First-principles data

Formula; Space group; Method; Result
Zn5Ca3Ge; Ima2; r2SCAN; "energy of cohesion 2.35 eV atom⁻¹; total DOS at the Fermi energy 0.408 per eV per atom"
Sn2Co3MnTi; R-3m; r2SCAN; "maximum magnetic moment on an individual atom 3.68 μB; magnetisation μ0M 0.45 T; magnitude of the spin polarisation of the Fermi-level density of states 6 %; ferromagnetic stabilization energy relative to the lowest competing magnetic order 39.5 meV per magnetic atom"